First-principles data

Task: estimate the GGA-PBEsol result for Pd2CuSn (space group P4/mmm).
Answer: bulk modulus 166 GPa